Computed values

## gaseous TaCl3I, name: trichloroiodotantalum
B2GP-PLYP-D3(BJ)//ωB97X-D3(BJ) results
remark: not checked against measurements; probably a little low, as the bonds to iodine come out too short
vertical electron affinity (VEA): 1.61 eV
negative-ion vertical detachment energy: 2.18 eV

## wurtzite GaN, gadolinium at the gallium position, direction-averaged, at a neutral defect density of 1e20 cm^-3
PBEsol (partly with r2SCAN force constants) + T-matrix and Boltzmann transport results
remark: the same calculation in r2SCAN missed its lab check; from a small supercell, whose images affect the defect strongly
κ<sub>lat</sub>(200 K): 125 W m-1 K-1
κ<sub>lat</sub>(400 K): 75.8 W m-1 K-1
κ<sub>lat</sub>(600 K): 55.7 W m-1 K-1